Simulation summary

gaseous P(CF3), name: (trifluoromethyl)phosphorus | ωB97X-D3(BJ) | zero-point energy: 0.385 eV | lowest harmonic wavenumber: 261 cm-1 | highest harmonic wavenumber: 1182 cm-1
gaseous Cu(nacnac)(CO)⁺, doublet, cation of: carbonyl(N,N'-dimethyl-2,4-pentanediiminato)copper | ωB97X-D3(BJ) | zero-point energy: 5.487 eV
gaseous Ta(iPr)F4, name: tetrafluoro(isopropyl)tantalum | ωB97X-D3(BJ) | zero-point energy: 2.789 eV
gaseous iPr-amd⁻, singlet, anion of: the neutral radical of the N,N'-diisopropylacetamidinato ligand | ωB97X-D3(BJ) | zero-point energy: 6.564 eV